Relaxed structures from a DFT study of these cases:
- a 2-atom Ni cluster on bare wurtzite ZnO(10-10)
- a single Ni adatom on bare wurtzite ZnO(10-10)
- a 3-atom Ni cluster on bare wurtzite ZnO(10-10)
- a 4-atom Ni cluster on bare wurtzite ZnO(10-10)
- a 5-atom Ni cluster on bare wurtzite ZnO(10-10)
- a 6-atom Ni cluster on bare wurtzite ZnO(10-10)

They can include metastable forms and reference structures, such as a clean host or a free molecule. Learned potentials proposed many of the starting structures, and made any amorphous part.

A slab (Ni3O64Zn64, net moment 2 μB), relaxed in r2SCAN+rVV10 with the first 64 atoms held:
131
Lattice="12.9027 0 0 0 10.3924 0 0 0 27.8" pbc="T T F"
O 1.607 1.972 2
O 4.833 1.972 2
O 8.059 1.972 2
O 11.284 1.972 2
O 1.607 7.168 2
O 4.833 7.168 2
O 8.059 7.168 2
O 11.284 7.168 2
Zn 1.607 0.163 2.344
Zn 4.833 0.163 2.344
Zn 8.059 0.163 2.344
Zn 11.284 0.163 2.344
Zn 1.607 5.359 2.344
Zn 4.833 5.359 2.344
Zn 8.059 5.359 2.344
Zn 11.284 5.359 2.344
Zn 3.22 2.578 2.815
Zn 6.446 2.578 2.815
Zn 9.671 2.578 2.815
Zn 12.897 2.578 2.815
Zn 3.22 7.774 2.815
Zn 6.446 7.774 2.815
Zn 9.671 7.774 2.815
Zn 12.897 7.774 2.815
O 3.22 4.541 2.964
O 6.446 4.541 2.964
O 9.671 4.541 2.964
O 12.897 4.541 2.964
O 3.22 9.737 2.964
O 6.446 9.737 2.964
O 9.671 9.737 2.964
O 12.897 9.737 2.964
O 3.22 1.941 4.765
O 6.446 1.941 4.765
O 9.671 1.941 4.765
O 12.897 1.941 4.765
O 3.22 7.137 4.765
O 6.446 7.137 4.765
O 9.671 7.137 4.765
O 12.897 7.137 4.765
Zn 3.22 5.179 4.878
Zn 6.446 5.179 4.878
Zn 9.671 5.179 4.878
Zn 12.897 5.179 4.878
Zn 3.22 10.376 4.878
Zn 6.446 10.376 4.878
Zn 9.671 10.376 4.878
Zn 12.897 10.376 4.878
Zn 1.607 2.556 5.675
Zn 4.833 2.556 5.675
Zn 8.059 2.556 5.675
Zn 11.284 2.556 5.675
Zn 1.607 7.752 5.675
Zn 4.833 7.752 5.675
Zn 8.059 7.752 5.675
Zn 11.284 7.752 5.675
O 1.607 4.53 5.758
O 4.833 4.53 5.758
O 8.059 4.53 5.758
O 11.284 4.53 5.758
O 1.607 9.726 5.758
O 4.833 9.726 5.758
O 8.059 9.726 5.758
O 11.284 9.726 5.758
O 1.611 1.93 7.559
O 4.834 1.928 7.559
O 8.057 1.927 7.559
O 11.281 1.929 7.558
Zn 1.606 5.163 7.638
Zn 4.834 5.167 7.639
Zn 8.058 5.166 7.639
Zn 11.285 5.163 7.638
O 1.605 7.133 7.554
O 4.823 7.141 7.573
O 8.067 7.141 7.571
O 11.288 7.133 7.553
Zn 4.84 10.345 7.637
Zn 8.052 10.345 7.638
Zn 11.277 10.35 7.63
Zn 1.613 10.351 7.629
Zn 3.223 2.588 8.433
Zn 6.446 2.579 8.441
Zn 9.669 2.588 8.434
Zn 12.897 2.579 8.432
O 3.221 4.543 8.546
O 6.446 4.537 8.548
O 9.67 4.542 8.546
O 12.897 4.53 8.538
Zn 3.196 7.767 8.476
Zn 6.446 7.776 8.453
Zn 9.695 7.766 8.475
Zn 12.897 7.765 8.469
O 3.22 9.733 8.545
O 9.671 9.732 8.547
O 12.897 9.735 8.536
O 6.445 9.737 8.565
O 3.228 1.933 10.347
O 9.663 1.932 10.345
O 12.9 1.917 10.345
O 12.898 7.132 10.326
O 6.444 1.928 10.357
O 3.189 7.146 10.379
O 6.447 7.139 10.369
O 9.701 7.141 10.371
Zn 12.893 10.344 10.421
Zn 3.292 10.364 10.448
Zn 3.218 5.176 10.49
Zn 6.447 5.175 10.492
Zn 9.673 5.172 10.492
Zn 12.894 5.17 10.477
Zn 6.446 10.353 10.517
Zn 9.605 10.362 10.454
Zn 1.608 2.746 10.962
Zn 11.285 2.737 10.966
Zn 4.837 2.766 10.966
Zn 8.056 2.762 10.966
Zn 4.818 7.923 11
Zn 8.078 7.923 11.002
O 11.286 4.548 11.299
O 1.604 4.556 11.299
O 4.831 4.573 11.309
O 8.059 4.569 11.31
Zn 1.574 7.753 11.264
Zn 11.311 7.752 11.266
O 4.841 9.739 11.346
O 8.05 9.739 11.346
O 1.651 9.793 11.273
O 11.242 9.8 11.282
Ni 11.79 9.246 12.977
Ni 1.119 9.289 12.976
Ni 0.065 8.275 14.63

A slab (Ni3O64Zn64, net moment 2 μB), relaxed in r2SCAN+rVV10 with the first 64 atoms held:
131
Lattice="12.9027 0 0 0 10.3924 0 0 0 27.8" pbc="T T F"
O 1.607 1.972 2
O 4.833 1.972 2
O 8.059 1.972 2
O 11.284 1.972 2
O 1.607 7.168 2
O 4.833 7.168 2
O 8.059 7.168 2
O 11.284 7.168 2
Zn 1.607 0.163 2.344
Zn 4.833 0.163 2.344
Zn 8.059 0.163 2.344
Zn 11.284 0.163 2.344
Zn 1.607 5.359 2.344
Zn 4.833 5.359 2.344
Zn 8.059 5.359 2.344
Zn 11.284 5.359 2.344
Zn 3.22 2.578 2.815
Zn 6.446 2.578 2.815
Zn 9.671 2.578 2.815
Zn 12.897 2.578 2.815
Zn 3.22 7.774 2.815
Zn 6.446 7.774 2.815
Zn 9.671 7.774 2.815
Zn 12.897 7.774 2.815
O 3.22 4.541 2.964
O 6.446 4.541 2.964
O 9.671 4.541 2.964
O 12.897 4.541 2.964
O 3.22 9.737 2.964
O 6.446 9.737 2.964
O 9.671 9.737 2.964
O 12.897 9.737 2.964
O 3.22 1.941 4.765
O 6.446 1.941 4.765
O 9.671 1.941 4.765
O 12.897 1.941 4.765
O 3.22 7.137 4.765
O 6.446 7.137 4.765
O 9.671 7.137 4.765
O 12.897 7.137 4.765
Zn 3.22 5.179 4.878
Zn 6.446 5.179 4.878
Zn 9.671 5.179 4.878
Zn 12.897 5.179 4.878
Zn 3.22 10.376 4.878
Zn 6.446 10.376 4.878
Zn 9.671 10.376 4.878
Zn 12.897 10.376 4.878
Zn 1.607 2.556 5.675
Zn 4.833 2.556 5.675
Zn 8.059 2.556 5.675
Zn 11.284 2.556 5.675
Zn 1.607 7.752 5.675
Zn 4.833 7.752 5.675
Zn 8.059 7.752 5.675
Zn 11.284 7.752 5.675
O 1.607 4.53 5.758
O 4.833 4.53 5.758
O 8.059 4.53 5.758
O 11.284 4.53 5.758
O 1.607 9.726 5.758
O 4.833 9.726 5.758
O 8.059 9.726 5.758
O 11.284 9.726 5.758
O 4.827 7.124 7.537
O 8.061 7.121 7.537
O 1.604 1.93 7.561
O 4.821 1.944 7.561
O 8.072 1.942 7.56
O 11.287 1.929 7.56
Zn 1.611 5.168 7.64
Zn 4.839 5.166 7.63
Zn 8.058 5.162 7.63
Zn 11.28 5.165 7.642
O 1.63 7.138 7.58
O 11.26 7.136 7.578
Zn 1.602 10.339 7.644
Zn 11.286 10.338 7.645
Zn 4.809 10.358 7.63
Zn 8.083 10.356 7.631
Zn 6.448 2.519 8.447
Zn 3.209 2.571 8.448
Zn 12.896 2.585 8.438
Zn 6.446 7.842 8.401
Zn 12.895 7.759 8.45
Zn 9.682 2.565 8.453
Zn 3.265 7.777 8.503
Zn 9.625 7.771 8.505
O 6.445 9.797 8.507
O 3.233 4.535 8.567
O 6.447 4.486 8.551
O 9.66 4.529 8.569
O 12.898 4.546 8.561
O 3.215 9.739 8.551
O 9.675 9.734 8.55
O 12.896 9.721 8.551
O 6.43 7.168 10.189
O 12.897 1.929 10.346
O 3.222 1.919 10.365
O 6.445 1.903 10.381
O 9.675 1.894 10.363
Zn 6.467 5.249 10.357
O 12.898 7.132 10.377
O 3.266 7.157 10.404
O 9.621 7.151 10.399
Zn 3.163 5.216 10.456
Zn 9.725 5.211 10.464
Zn 12.897 5.169 10.52
Zn 3.248 10.307 10.509
Zn 6.445 10.252 10.476
Zn 9.635 10.281 10.514
Zn 12.892 10.349 10.496
Zn 8.068 2.642 11.009
Zn 1.603 2.729 10.977
Zn 4.833 2.675 10.991
Zn 11.282 2.723 10.977
Zn 11.257 7.94 10.98
Zn 1.628 7.951 10.98
O 1.615 4.541 11.333
O 4.807 4.527 11.344
O 8.096 4.49 11.346
O 11.281 4.534 11.33
O 4.84 9.698 11.317
O 8.04 9.673 11.319
O 1.605 9.767 11.317
O 11.284 9.755 11.32
Zn 4.929 7.803 11.367
Zn 7.944 7.777 11.405
Ni 7.566 5.731 12.638
Ni 5.336 5.72 12.69
Ni 6.361 7.538 13.436

A slab (Ni3O64Zn64, net moment 4 μB), relaxed in r2SCAN+rVV10 with the first 64 atoms held:
131
Lattice="12.9027 0 0 0 10.3924 0 0 0 27.8" pbc="T T F"
O 1.607 1.972 2
O 4.833 1.972 2
O 8.059 1.972 2
O 11.284 1.972 2
O 1.607 7.168 2
O 4.833 7.168 2
O 8.059 7.168 2
O 11.284 7.168 2
Zn 1.607 0.163 2.344
Zn 4.833 0.163 2.344
Zn 8.059 0.163 2.344
Zn 11.284 0.163 2.344
Zn 1.607 5.359 2.344
Zn 4.833 5.359 2.344
Zn 8.059 5.359 2.344
Zn 11.284 5.359 2.344
Zn 3.22 2.578 2.815
Zn 6.446 2.578 2.815
Zn 9.671 2.578 2.815
Zn 12.897 2.578 2.815
Zn 3.22 7.774 2.815
Zn 6.446 7.774 2.815
Zn 9.671 7.774 2.815
Zn 12.897 7.774 2.815
O 3.22 4.541 2.964
O 6.446 4.541 2.964
O 9.671 4.541 2.964
O 12.897 4.541 2.964
O 3.22 9.737 2.964
O 6.446 9.737 2.964
O 9.671 9.737 2.964
O 12.897 9.737 2.964
O 3.22 1.941 4.765
O 6.446 1.941 4.765
O 9.671 1.941 4.765
O 12.897 1.941 4.765
O 3.22 7.137 4.765
O 6.446 7.137 4.765
O 9.671 7.137 4.765
O 12.897 7.137 4.765
Zn 3.22 5.179 4.878
Zn 6.446 5.179 4.878
Zn 9.671 5.179 4.878
Zn 12.897 5.179 4.878
Zn 3.22 10.376 4.878
Zn 6.446 10.376 4.878
Zn 9.671 10.376 4.878
Zn 12.897 10.376 4.878
Zn 1.607 2.556 5.675
Zn 4.833 2.556 5.675
Zn 8.059 2.556 5.675
Zn 11.284 2.556 5.675
Zn 1.607 7.752 5.675
Zn 4.833 7.752 5.675
Zn 8.059 7.752 5.675
Zn 11.284 7.752 5.675
O 1.607 4.53 5.758
O 4.833 4.53 5.758
O 8.059 4.53 5.758
O 11.284 4.53 5.758
O 1.607 9.726 5.758
O 4.833 9.726 5.758
O 8.059 9.726 5.758
O 11.284 9.726 5.758
O 1.592 7.126 7.54
O 4.848 7.125 7.539
O 1.596 1.935 7.561
O 4.844 1.935 7.561
O 8.058 1.927 7.563
O 11.285 1.928 7.563
Zn 1.612 5.159 7.642
Zn 4.829 5.158 7.642
Zn 8.056 5.173 7.64
Zn 11.286 5.173 7.64
O 8.039 7.149 7.587
O 11.303 7.149 7.587
Zn 8.066 10.341 7.64
Zn 11.275 10.342 7.639
Zn 1.584 10.358 7.62
Zn 4.856 10.357 7.62
Zn 3.22 2.57 8.429
Zn 6.451 2.596 8.444
Zn 9.671 2.579 8.443
Zn 12.892 2.597 8.444
Zn 3.221 7.777 8.403
O 3.22 4.516 8.54
O 9.672 4.54 8.547
Zn 0.035 7.755 8.518
Zn 6.405 7.754 8.518
Zn 9.671 7.779 8.455
O 3.22 9.746 8.493
O 12.894 9.726 8.55
O 6.447 4.55 8.561
O 12.896 4.552 8.561
O 6.448 9.726 8.552
O 9.671 9.741 8.577
O 3.222 7.136 10.216
O 3.218 1.887 10.34
O 6.447 1.924 10.357
O 9.672 1.933 10.364
O 12.897 1.929 10.358
O 0.07 7.165 10.441
O 6.369 7.165 10.44
O 9.672 7.151 10.378
Zn 3.219 10.313 10.367
Zn 6.511 10.352 10.447
Zn 12.83 10.356 10.443
Zn 0.011 5.19 10.509
Zn 3.222 5.196 10.476
Zn 6.429 5.19 10.51
Zn 9.672 5.182 10.492
Zn 9.671 10.355 10.534
Zn 1.622 2.74 10.97
Zn 4.818 2.734 10.967
Zn 8.056 2.77 10.963
Zn 11.286 2.771 10.964
Zn 8.029 7.918 11.004
Zn 11.314 7.922 11.004
O 1.572 9.729 11.249
O 1.621 4.548 11.312
O 4.819 4.541 11.309
O 8.055 4.579 11.308
O 11.289 4.58 11.309
O 4.864 9.731 11.253
Zn 1.728 7.7 11.359
Zn 4.713 7.696 11.37
O 8.06 9.738 11.359
O 11.283 9.741 11.357
Ni 2.096 9.647 13.028
Ni 4.319 9.648 13.022
Ni 3.214 7.654 13.329

A slab (Ni3O64Zn64, net moment 4 μB), relaxed in r2SCAN+rVV10 with the first 64 atoms held:
131
Lattice="12.9027 0 0 0 10.3924 0 0 0 27.8" pbc="T T F"
O 1.607 1.972 2
O 4.833 1.972 2
O 8.059 1.972 2
O 11.284 1.972 2
O 1.607 7.168 2
O 4.833 7.168 2
O 8.059 7.168 2
O 11.284 7.168 2
Zn 1.607 0.163 2.344
Zn 4.833 0.163 2.344
Zn 8.059 0.163 2.344
Zn 11.284 0.163 2.344
Zn 1.607 5.359 2.344
Zn 4.833 5.359 2.344
Zn 8.059 5.359 2.344
Zn 11.284 5.359 2.344
Zn 3.22 2.578 2.815
Zn 6.446 2.578 2.815
Zn 9.671 2.578 2.815
Zn 12.897 2.578 2.815
Zn 3.22 7.774 2.815
Zn 6.446 7.774 2.815
Zn 9.671 7.774 2.815
Zn 12.897 7.774 2.815
O 3.22 4.541 2.964
O 6.446 4.541 2.964
O 9.671 4.541 2.964
O 12.897 4.541 2.964
O 3.22 9.737 2.964
O 6.446 9.737 2.964
O 9.671 9.737 2.964
O 12.897 9.737 2.964
O 3.22 1.941 4.765
O 6.446 1.941 4.765
O 9.671 1.941 4.765
O 12.897 1.941 4.765
O 3.22 7.137 4.765
O 6.446 7.137 4.765
O 9.671 7.137 4.765
O 12.897 7.137 4.765
Zn 3.22 5.179 4.878
Zn 6.446 5.179 4.878
Zn 9.671 5.179 4.878
Zn 12.897 5.179 4.878
Zn 3.22 10.376 4.878
Zn 6.446 10.376 4.878
Zn 9.671 10.376 4.878
Zn 12.897 10.376 4.878
Zn 1.607 2.556 5.675
Zn 4.833 2.556 5.675
Zn 8.059 2.556 5.675
Zn 11.284 2.556 5.675
Zn 1.607 7.752 5.675
Zn 4.833 7.752 5.675
Zn 8.059 7.752 5.675
Zn 11.284 7.752 5.675
O 1.607 4.53 5.758
O 4.833 4.53 5.758
O 8.059 4.53 5.758
O 11.284 4.53 5.758
O 1.607 9.726 5.758
O 4.833 9.726 5.758
O 8.059 9.726 5.758
O 11.284 9.726 5.758
O 1.623 7.123 7.538
O 11.268 7.124 7.538
O 1.618 1.935 7.56
O 4.832 1.927 7.562
O 8.06 1.927 7.562
O 11.273 1.935 7.56
Zn 1.602 5.156 7.643
Zn 4.831 5.172 7.64
Zn 8.061 5.173 7.64
Zn 11.289 5.157 7.642
O 4.813 7.149 7.587
O 8.078 7.149 7.587
Zn 4.839 10.341 7.641
Zn 8.052 10.341 7.64
Zn 1.631 10.359 7.62
Zn 11.261 10.359 7.62
Zn 3.226 2.595 8.443
Zn 6.446 2.578 8.442
Zn 9.666 2.595 8.444
Zn 12.897 2.569 8.43
Zn 12.897 7.779 8.394
O 6.446 4.539 8.545
O 12.897 4.515 8.541
Zn 3.178 7.755 8.518
Zn 6.445 7.779 8.453
Zn 9.712 7.756 8.517
O 12.897 9.747 8.493
O 3.222 4.549 8.56
O 9.67 4.55 8.56
O 3.22 9.725 8.554
O 6.446 9.74 8.574
O 9.671 9.727 8.554
O 12.898 7.141 10.21
O 12.897 1.883 10.34
O 3.219 1.923 10.356
O 6.447 1.932 10.363
O 9.673 1.925 10.358
O 6.445 7.149 10.375
O 3.144 7.163 10.44
O 9.748 7.165 10.438
Zn 12.899 10.308 10.369
Zn 3.205 5.188 10.508
Zn 6.445 5.179 10.489
Zn 9.688 5.19 10.507
Zn 12.897 5.202 10.477
Zn 3.28 10.35 10.451
Zn 6.447 10.353 10.531
Zn 9.611 10.352 10.45
Zn 1.591 2.738 10.963
Zn 11.302 2.74 10.965
Zn 4.83 2.765 10.962
Zn 8.062 2.769 10.962
Zn 4.803 7.919 11.001
Zn 8.087 7.917 11.001
O 1.593 4.545 11.308
O 11.299 4.546 11.31
O 4.829 4.574 11.306
O 8.063 4.578 11.306
O 1.637 9.727 11.263
O 11.255 9.729 11.263
Zn 1.486 7.686 11.368
Zn 11.407 7.699 11.355
O 4.835 9.738 11.355
O 8.058 9.736 11.354
Ni 1.104 9.603 13.033
Ni 11.783 9.611 13.04
Ni 12.893 7.611 13.325

A slab (Ni3O64Zn64, net moment 2 μB), relaxed in r2SCAN+rVV10 with the first 64 atoms held:
131
Lattice="12.9027 0 0 0 10.3924 0 0 0 27.8" pbc="T T F"
O 1.607 1.972 2
O 4.833 1.972 2
O 8.059 1.972 2
O 11.284 1.972 2
O 1.607 7.168 2
O 4.833 7.168 2
O 8.059 7.168 2
O 11.284 7.168 2
Zn 1.607 0.163 2.344
Zn 4.833 0.163 2.344
Zn 8.059 0.163 2.344
Zn 11.284 0.163 2.344
Zn 1.607 5.359 2.344
Zn 4.833 5.359 2.344
Zn 8.059 5.359 2.344
Zn 11.284 5.359 2.344
Zn 3.22 2.578 2.815
Zn 6.446 2.578 2.815
Zn 9.671 2.578 2.815
Zn 12.897 2.578 2.815
Zn 3.22 7.774 2.815
Zn 6.446 7.774 2.815
Zn 9.671 7.774 2.815
Zn 12.897 7.774 2.815
O 3.22 4.541 2.964
O 6.446 4.541 2.964
O 9.671 4.541 2.964
O 12.897 4.541 2.964
O 3.22 9.737 2.964
O 6.446 9.737 2.964
O 9.671 9.737 2.964
O 12.897 9.737 2.964
O 3.22 1.941 4.765
O 6.446 1.941 4.765
O 9.671 1.941 4.765
O 12.897 1.941 4.765
O 3.22 7.137 4.765
O 6.446 7.137 4.765
O 9.671 7.137 4.765
O 12.897 7.137 4.765
Zn 3.22 5.179 4.878
Zn 6.446 5.179 4.878
Zn 9.671 5.179 4.878
Zn 12.897 5.179 4.878
Zn 3.22 10.376 4.878
Zn 6.446 10.376 4.878
Zn 9.671 10.376 4.878
Zn 12.897 10.376 4.878
Zn 1.607 2.556 5.675
Zn 4.833 2.556 5.675
Zn 8.059 2.556 5.675
Zn 11.284 2.556 5.675
Zn 1.607 7.752 5.675
Zn 4.833 7.752 5.675
Zn 8.059 7.752 5.675
Zn 11.284 7.752 5.675
O 1.607 4.53 5.758
O 4.833 4.53 5.758
O 8.059 4.53 5.758
O 11.284 4.53 5.758
O 1.607 9.726 5.758
O 4.833 9.726 5.758
O 8.059 9.726 5.758
O 11.284 9.726 5.758
O 4.839 1.926 7.539
O 8.057 1.934 7.545
O 4.83 7.127 7.535
O 1.637 1.934 7.576
O 11.276 1.934 7.575
Zn 1.609 5.147 7.644
Zn 4.809 5.155 7.632
Zn 8.065 5.166 7.635
Zn 11.282 5.155 7.64
O 1.602 7.134 7.56
O 8.04 7.145 7.575
O 11.269 7.141 7.573
Zn 1.62 10.362 7.638
Zn 4.846 10.364 7.609
Zn 8.06 10.364 7.63
Zn 11.282 10.355 7.642
Zn 0.008 2.559 8.448
Zn 6.438 2.67 8.416
Zn 3.236 7.749 8.441
Zn 12.895 7.785 8.436
Zn 3.272 2.568 8.51
Zn 9.643 2.589 8.472
O 3.215 4.52 8.534
O 12.892 4.52 8.534
O 6.438 4.621 8.545
O 9.671 4.551 8.546
Zn 6.408 7.667 8.519
Zn 9.65 7.763 8.467
O 6.446 9.653 8.521
O 0.008 9.748 8.57
O 3.245 9.73 8.571
O 9.662 9.731 8.571
O 6.438 1.907 10.178
O 3.315 7.066 10.284
O 12.877 7.128 10.339
Zn 6.334 10.36 10.301
O 0.021 1.929 10.39
O 3.262 1.925 10.4
O 9.672 1.95 10.372
O 9.594 7.141 10.4
Zn 3.347 10.38 10.423
Zn 9.746 0.009 10.467
Zn 3.309 5.093 10.496
Zn 6.389 5.128 10.544
Zn 9.607 5.13 10.507
Zn 12.886 5.149 10.468
O 6.32 7.174 10.474
Zn 12.888 10.36 10.501
Zn 1.662 2.775 10.972
Zn 11.289 2.771 10.966
Zn 1.666 7.708 10.978
Zn 7.968 7.911 11.046
Zn 11.252 7.899 10.982
Zn 7.971 2.592 11.182
O 4.838 4.388 11.327
O 8.018 4.464 11.278
O 1.616 4.597 11.275
O 11.265 4.587 11.293
Zn 4.724 8.07 11.268
O 1.605 9.63 11.305
O 11.3 9.716 11.333
Zn 4.967 2.518 11.446
O 8.12 9.773 11.38
Ni 4.938 10.238 12.267
Ni 7.229 0.51 12.527
Ni 2.928 9.242 12.54
O 5.689 1.352 12.909

A slab (Ni3O64Zn64, net moment 3.4 μB), relaxed in r2SCAN+rVV10 with the first 64 atoms held:
131
Lattice="12.9027 0 0 0 10.3924 0 0 0 27.8" pbc="T T F"
O 1.607 1.972 2
O 4.833 1.972 2
O 8.059 1.972 2
O 11.284 1.972 2
O 1.607 7.168 2
O 4.833 7.168 2
O 8.059 7.168 2
O 11.284 7.168 2
Zn 1.607 0.163 2.344
Zn 4.833 0.163 2.344
Zn 8.059 0.163 2.344
Zn 11.284 0.163 2.344
Zn 1.607 5.359 2.344
Zn 4.833 5.359 2.344
Zn 8.059 5.359 2.344
Zn 11.284 5.359 2.344
Zn 3.22 2.578 2.815
Zn 6.446 2.578 2.815
Zn 9.671 2.578 2.815
Zn 12.897 2.578 2.815
Zn 3.22 7.774 2.815
Zn 6.446 7.774 2.815
Zn 9.671 7.774 2.815
Zn 12.897 7.774 2.815
O 3.22 4.541 2.964
O 6.446 4.541 2.964
O 9.671 4.541 2.964
O 12.897 4.541 2.964
O 3.22 9.737 2.964
O 6.446 9.737 2.964
O 9.671 9.737 2.964
O 12.897 9.737 2.964
O 3.22 1.941 4.765
O 6.446 1.941 4.765
O 9.671 1.941 4.765
O 12.897 1.941 4.765
O 3.22 7.137 4.765
O 6.446 7.137 4.765
O 9.671 7.137 4.765
O 12.897 7.137 4.765
Zn 3.22 5.179 4.878
Zn 6.446 5.179 4.878
Zn 9.671 5.179 4.878
Zn 12.897 5.179 4.878
Zn 3.22 10.376 4.878
Zn 6.446 10.376 4.878
Zn 9.671 10.376 4.878
Zn 12.897 10.376 4.878
Zn 1.607 2.556 5.675
Zn 4.833 2.556 5.675
Zn 8.059 2.556 5.675
Zn 11.284 2.556 5.675
Zn 1.607 7.752 5.675
Zn 4.833 7.752 5.675
Zn 8.059 7.752 5.675
Zn 11.284 7.752 5.675
O 1.607 4.53 5.758
O 4.833 4.53 5.758
O 8.059 4.53 5.758
O 11.284 4.53 5.758
O 1.607 9.726 5.758
O 4.833 9.726 5.758
O 8.059 9.726 5.758
O 11.284 9.726 5.758
O 1.63 7.118 7.542
O 8.029 7.115 7.544
O 1.609 1.94 7.576
O 4.836 1.925 7.569
O 8.068 1.938 7.579
O 11.283 1.946 7.568
Zn 1.616 5.146 7.631
Zn 4.833 5.149 7.646
Zn 8.057 5.141 7.638
Zn 11.279 5.165 7.623
O 4.823 7.125 7.573
O 11.277 7.14 7.558
Zn 4.834 10.337 7.647
Zn 1.625 10.36 7.636
Zn 8.052 10.357 7.642
Zn 11.281 10.373 7.619
Zn 0.02 7.84 8.334
Zn 9.635 7.831 8.347
Zn 6.444 2.583 8.447
Zn 3.23 2.583 8.45
Zn 9.678 2.557 8.472
Zn 12.896 2.554 8.459
Zn 3.217 7.764 8.47
Zn 6.433 7.762 8.457
O 3.215 4.544 8.585
O 6.451 4.542 8.581
O 9.688 4.523 8.577
O 12.883 4.519 8.552
O 3.216 9.728 8.578
O 6.455 9.726 8.575
O 9.689 9.781 8.6
O 12.886 9.788 8.581
O 9.557 7.146 10.219
O 0.067 7.152 10.194
O 3.223 1.935 10.371
O 6.45 1.939 10.369
O 9.748 1.978 10.441
O 12.841 1.988 10.427
Zn 0.107 5.213 10.393
Zn 9.575 5.207 10.441
O 3.185 7.146 10.402
O 6.44 7.137 10.388
Zn 12.884 0.007 10.501
Zn 3.217 5.179 10.534
Zn 6.451 5.17 10.531
Zn 3.218 10.361 10.521
Zn 6.447 10.368 10.514
Zn 9.715 10.386 10.536
Zn 11.253 7.738 10.799
Zn 1.619 2.733 11.003
Zn 8.062 2.72 11.007
Zn 4.836 2.761 10.988
Zn 11.295 2.922 11.044
Zn 4.815 7.944 10.999
Zn 1.576 7.992 11.027
Zn 8.029 8.011 10.986
O 4.837 9.759 11.339
O 1.592 4.548 11.363
O 8.068 4.536 11.367
O 4.832 4.568 11.351
O 11.298 4.787 11.434
O 11.315 9.631 11.437
O 1.578 9.809 11.366
O 8.092 9.815 11.358
Ni 11.558 6.155 12.731
Ni 11.592 8.531 12.966
Ni 11.651 7.173 14.674

A slab (Ni3O64Zn64, net moment 2 μB), relaxed in r2SCAN+rVV10 with the first 64 atoms held:
131
Lattice="12.9027 0 0 0 10.3924 0 0 0 27.8" pbc="T T F"
O 1.607 1.972 2
O 4.833 1.972 2
O 8.059 1.972 2
O 11.284 1.972 2
O 1.607 7.168 2
O 4.833 7.168 2
O 8.059 7.168 2
O 11.284 7.168 2
Zn 1.607 0.163 2.344
Zn 4.833 0.163 2.344
Zn 8.059 0.163 2.344
Zn 11.284 0.163 2.344
Zn 1.607 5.359 2.344
Zn 4.833 5.359 2.344
Zn 8.059 5.359 2.344
Zn 11.284 5.359 2.344
Zn 3.22 2.578 2.815
Zn 6.446 2.578 2.815
Zn 9.671 2.578 2.815
Zn 12.897 2.578 2.815
Zn 3.22 7.774 2.815
Zn 6.446 7.774 2.815
Zn 9.671 7.774 2.815
Zn 12.897 7.774 2.815
O 3.22 4.541 2.964
O 6.446 4.541 2.964
O 9.671 4.541 2.964
O 12.897 4.541 2.964
O 3.22 9.737 2.964
O 6.446 9.737 2.964
O 9.671 9.737 2.964
O 12.897 9.737 2.964
O 3.22 1.941 4.765
O 6.446 1.941 4.765
O 9.671 1.941 4.765
O 12.897 1.941 4.765
O 3.22 7.137 4.765
O 6.446 7.137 4.765
O 9.671 7.137 4.765
O 12.897 7.137 4.765
Zn 3.22 5.179 4.878
Zn 6.446 5.179 4.878
Zn 9.671 5.179 4.878
Zn 12.897 5.179 4.878
Zn 3.22 10.376 4.878
Zn 6.446 10.376 4.878
Zn 9.671 10.376 4.878
Zn 12.897 10.376 4.878
Zn 1.607 2.556 5.675
Zn 4.833 2.556 5.675
Zn 8.059 2.556 5.675
Zn 11.284 2.556 5.675
Zn 1.607 7.752 5.675
Zn 4.833 7.752 5.675
Zn 8.059 7.752 5.675
Zn 11.284 7.752 5.675
O 1.607 4.53 5.758
O 4.833 4.53 5.758
O 8.059 4.53 5.758
O 11.284 4.53 5.758
O 1.607 9.726 5.758
O 4.833 9.726 5.758
O 8.059 9.726 5.758
O 11.284 9.726 5.758
O 1.625 7.126 7.535
O 4.864 7.118 7.545
O 11.259 7.103 7.516
O 1.611 1.947 7.56
O 4.819 1.928 7.573
O 8.051 1.918 7.558
O 11.275 1.941 7.566
Zn 4.828 5.144 7.647
Zn 11.29 5.141 7.648
Zn 1.601 5.157 7.642
O 8.101 7.132 7.581
Zn 1.624 10.373 7.619
Zn 11.249 10.359 7.636
Zn 8.073 5.16 7.651
Zn 4.822 10.344 7.655
Zn 8.05 10.327 7.651
Zn 12.869 7.837 8.322
Zn 6.445 2.576 8.441
Zn 3.241 7.804 8.376
Zn 3.212 2.548 8.48
Zn 12.894 2.547 8.456
Zn 9.655 2.578 8.451
Zn 6.478 7.75 8.453
Zn 9.728 7.745 8.538
O 0.003 9.789 8.511
O 0.008 4.504 8.572
O 3.206 4.511 8.576
O 6.447 4.535 8.559
O 9.681 4.536 8.583
O 6.426 9.714 8.56
O 9.663 9.713 8.55
O 3.195 9.758 8.605
O 12.827 7.162 10.111
O 3.341 7.12 10.234
O 9.652 1.891 10.347
O 0.037 1.911 10.383
O 3.141 1.912 10.422
O 6.438 1.92 10.352
Zn 12.787 5.253 10.445
O 6.483 7.118 10.378
O 9.781 7.145 10.446
Zn 12.885 10.304 10.444
Zn 3.292 5.178 10.472
Zn 6.451 5.151 10.519
Zn 9.702 5.185 10.547
Zn 6.43 10.347 10.507
Zn 9.669 10.298 10.508
Zn 3.119 10.311 10.577
Zn 1.63 7.646 10.901
Zn 4.811 2.682 10.985
Zn 8.059 2.74 10.97
Zn 11.271 2.664 10.974
Zn 1.57 2.816 11.039
Zn 8.131 7.907 10.998
Zn 4.887 7.982 10.965
O 4.837 4.497 11.329
O 8.073 4.547 11.325
O 11.304 4.473 11.349
O 8.032 9.726 11.315
O 4.786 9.784 11.337
O 11.294 9.759 11.297
O 1.614 4.652 11.422
Zn 11.433 7.859 11.398
O 1.515 9.57 11.448
Ni 1.155 6.056 12.602
Ni 0.75 8.483 12.899
Ni 12.212 6.92 13.458
